First-principles data

wurtzite gallium mononitride, Ga-on-N antisite, charge +1, spin 3/2, about C3v symmetry, nucleus: Ga with 4 N at 1.96 to 1.97 Å, 3.27 Å from the atom with the most spin / HSE06 / nuclear quadrupole coupling constant (NQCC) of gallium-69: 1.03 MHz / η: 0.00 / Voronoi spin population of the atom: 0.004 electrons / l = 0 projected spin population in the atom's PAW sphere: -0.002 electrons / p-projected spin magnetization within the atom's PAW sphere: -0.003 electrons / integrated d spin density inside the atomic PAW sphere: 0.001 electrons